* RhSi (rhodium silicide) (#62), Rh vacancy hopping, self-diffusion, b the shortest and c the longest axis, chemical-potential range limited by precipitation of the pure elements or by vacancies forming spontaneously, without other compounds as competing phases: DFT-r2SCAN (remark: this method missed its lab check; diffusion in real samples may be far faster) Rh-rich activation energy for diffusion via equilibrium vacancies 5.78 eV, Si-rich activation energy for diffusion via equilibrium vacancies 4.09 eV
* amorphous In-Zn oxide (In:Zn = 1:5), Zn atom (bonded to 5 O; to 4 O without the defect; 3.03 Å from the defect) at interstitial H (charge -1; as a hydroxyl; nearest metals Zn at 2.4 Å, Zn at 2.4 Å, Zn at 2.7 Å, Zn at 2.7 Å and Zn at 3.0 Å): HSE06 on r2SCAN geometries (remark: such values missed their lab check; a learned potential made the glass; it may ionize in a larger cell; metals trap two of the electrons, and in HSE06 such forms are almost never as stable as charge +1; includes a lasting rearrangement of the glass; the sign means little, as η is near 1) C_Q (e²qQ/h) of ⁶⁷Zn -12.8 MHz
* zinc-blende ZnS (F-43m), Co on Zn's site, net spin 3 μB at charge 0 and 2 μB at charge -1: HISS (remark: such values missed their lab check) vertical luminescence energy for conduction-band electron capture, initial defect charge 0 0.31 eV, vertical optical ionization energy, electron to the conduction band, initial charge state -1 0.87 eV, vertical transition energy for radiative hole capture, initial charge state -1 3.06 eV, vertical optical transition energy for hole ionization at q = 0 3.61 eV
* amorphous SiO₂ slab bearing 4.1 OH per square nanometer of surface, band of the bend of OH bonded to Si (mixed with the motion of the slab's own bonds; the higher in wavenumber of 2 such; one mode per cell) at the reacting site before the step O-H* + SiHCl3 → O-SiHCl2* + HCl, 1.5 nm² supercell: rev-vdW-DF2 (remark: not checked against measurements; one small patch, and a learned potential made the glass; less sure, as it couples to atoms that were held) absolute IR intensity A per cell (E-field perpendicular to the surface) 87 km/mol